uncovered (111) face of CoSi$_2$ with a terminal silicon–cobalt–silicon trilayer, P atom (bonded to 3 H, and to Co of the surface) of intact adsorbed PH3, coverage 0.91 per nm² / RPBE ΔSCF on r2SCAN+rVV10 geometries (remark: its lab check passed, but had no case like this) / P 2p3/2 XPS peak position on a Fermi-referenced binding-energy scale calibrated with one measured line: 130.75 eV
Ru(0001) slab with an ordered (2×2) overlayer of O adatoms in threefold hcp positions (¼ monolayer), P atom (in ClP; bonded to Cl, and to O and 2 Ru of the surface) of reacted PCl3 (split into ClP (on O and Ru) and 2 × Cl (on Ru)), coverage 0.99 per nm² / RPBE ΔSCF on r2SCAN+rVV10 geometries (remark: its lab check passed, but had no case like this; other products may be lower) / P 2p3/2 XPS peak position on a Fermi-referenced binding-energy scale calibrated with one measured line: 130.43 eV